{"compound": "Sc4Ag4Al3In", "space_group": "Imm2", "method": "DFT-LDA", "remark": "doubtful: it includes the strain energy of another functional's geometry", "formation energy [eV per atom]": -0.43}
{"compound": "Rb4TeSe", "space_group": "P4/mmm", "method": "TM", "formation energy [eV per atom]": -1.05}
{"compound": "SrNbNO2", "space_group": "P4mm", "method": "HSE", "formation energy [eV per atom]": -2.42}
{"compound": "SrPtZnAl2", "space_group": "I4mm", "method": "HSE", "formation energy [eV per atom]": -0.67}
{"compound": "Cs3Bi3Se5S", "space_group": "Cm", "method": "GGA-PBEsol", "formation energy [eV per atom]": -0.78}
{"compound": "La4Se3S", "space_group": "Pm-3m", "method": "PBEsol+SOC", "remark": "doubtful: it includes the strain energy of another functional's geometry", "formation energy [eV per atom]": -2.05}
{"compound": "Zn2SeTe", "space_group": "R3m", "method": "SCAN", "remark": "doubtful: it includes the strain energy of another functional's geometry", "formation energy [eV per atom]": -0.61}
{"compound": "SrRhIrGe2", "space_group": "I-4m2", "method": "HSE", "formation energy [eV per atom]": -0.85}
{"compound": "Sr2Co6Al3Ga", "space_group": "P-6m2", "method": "SevenNet-0 (machine-learned potential)", "formation energy [eV per atom]": -0.21}
{"compound": "Y3RuZn2", "space_group": "P4/mmm", "method": "vdW-DF3-opt2", "formation energy [eV per atom]": -0.40}
{"compound": "PtCoSi", "space_group": "P4/nmm", "method": "r2SCAN-L", "formation energy [eV per atom]": -0.45}
{"compound": "Sc3ZnIn3Si2", "space_group": "P-62m", "method": "HSE", "formation energy [eV per atom]": -0.40}
{"compound": "InGa3SbAs3", "space_group": "Pm", "method": "MACE-MPA-0+D3(BJ) (machine-learned potential)", "formation energy [eV per atom]": -0.22}
{"compound": "NaMgP", "space_group": "R-3m", "method": "PBEsol+D3(BJ)", "remark": "doubtful: it includes the strain energy of another functional's geometry", "formation energy [eV per atom]": -0.61}
{"compound": "MgCd2ZnO4", "space_group": "Pm", "method": "r²SCAN", "formation energy [eV per atom]": -1.70}
{"compound": "Ag2TlGaSSe3", "space_group": "P1", "method": "r2SCAN+D3(BJ)-ATM+SOC", "formation energy [eV per atom]": -0.40}
{"compound": "MgSiSe3", "space_group": "R-3", "method": "GGA-PBEsol", "formation energy [eV per atom]": -0.64}
{"compound": "Sc3As2Se", "space_group": "Immm", "method": "GGA-PBEsol", "formation energy [eV per atom]": -1.56}
{"compound": "Ti4C3N", "space_group": "Pm-3m", "method": "rev-vdW-DF2", "formation energy [eV per atom]": -1.27}
{"compound": "SnGe9", "space_group": "I-4m2", "method": "HSE", "formation energy [eV per atom]": 0.03}
{"compound": "LiAgSe", "space_group": "P63/mmc", "method": "PET-MAD-S 1.6 (machine-learned potential)", "formation energy [eV per atom]": -0.64}
{"compound": "CaNiSn2Ge", "space_group": "I4mm", "method": "r²SCAN", "formation energy [eV per atom]": -0.39}
{"compound": "CuHg2GaTe3S", "space_group": "Cm", "method": "r2SCAN+SOC", "formation energy [eV per atom]": -0.30}
{"compound": "MgZnGe2As4", "space_group": "I-4", "method": "PBEsol+D3(BJ)", "formation energy [eV per atom]": -0.10}